Computed values

With r2SCAN+rVV10, we obtain for the short-circuited Rh/PbZr₀.₅Ti₀.₅O₃/Rh heterostructure (tetragonal P4mm film, all layers (001)-oriented) (17 cation planes thick, ending in (Zr,Ti)O2, ordered alloy, fcc Rh strained to fit the film, abrupt single-domain model, planes counted from the interface that the polarization points away from) (remark: not checked against measurements; the electrode is strained by up to 6.0%) a cation ⟨q_Bader⟩ in cation layer 13 of 2.46 e, a cation ⟨q_Bader⟩ in cation layer 14 of 1.40 e, a cation ⟨q_Bader⟩ in cation layer 15 of 2.46 e, a cation ⟨q_Bader⟩ in cation layer 16 of 1.38 e and a cation ⟨q_Bader⟩ in cation layer 17 of 2.23 e.